DFT results

Task: estimate the PBEsol result for Cd₂SSe (R3m).
Answer: calculated minimum direct band gap 0.596 eV

Task: estimate the r²SCAN+D3(BJ) result for W₂Mo₂S₅Se₃ (P3m1) (ε_biax = +3.6% in the (0001) plane).
Answer: strain perpendicular to the (0001) plane -1.473 %

Task: estimate the PBE result for CaHg₅ (F-43m) (in the CaGa₅ lattice) (remark: doubtful).
Answer: density of states at the Fermi level 0.366 states/eV per atom

Q: What does PBE give for paraelectric hexagonal YGaO₃?
A: The elastic modulus C13 is 133.8 GPa, the elastic modulus C33 is 228.4 GPa, the elastic modulus C44 is 101.0 GPa, the Poisson's ratio from the Hill-averaged bulk and shear moduli is 0.308, the polycrystalline longitudinal sound velocity is 6.855 km/s and the aggregate shear-wave velocity VS is 3.614 km/s.

Q: What does PBEsol give for pyrite-type CdS₂ (uniaxial strain ε = +3% along [111])?
A: The wavenumber of the lowest-lying optical phonon at the Brillouin zone centre (negative if imaginary) is 50.71 cm⁻¹, the mean electronic dielectric constant ε∞ is 8.079 and the isotropically averaged refractive index n(λ → ∞) is 2.842.

Task: estimate the LDA result for In₂PAs (P-4m2) (uniaxial strain ε = -1% along [001]).
Answer: wavenumber of the lowest-lying optical phonon at the Brillouin zone centre (negative if imaginary) 56.15 cm⁻¹

Task: estimate the PBE result for Ga₄Al₄NP₇ (Cm).
Answer: E_form -0.5 eV atom⁻¹

Task: estimate the PBEsol result for Ag₂Cd (I4/mmm).
Answer: mean atomic volume 18 Å³/atom